First-principles data

When GaAl₂AsSb₂ [No. 6] is calculated with PW91, the volume is 28.2 Å³ per atom.